an O vacancy holding one H in amorphous InGaZnO4, charge +1, with H bonded to Zn at 1.63 Å, In at 2.09 Å, In at 2.44 Å, and 2.63 Å from the nearest O by DFT (r2SCAN) (remark: a learned potential made the glass; this method's wavenumbers just missed their lab check) → largest harmonic wavenumber of the hydrogen vibrations 1579 cm⁻¹, net charge on H by Bader partitioning -0.48 e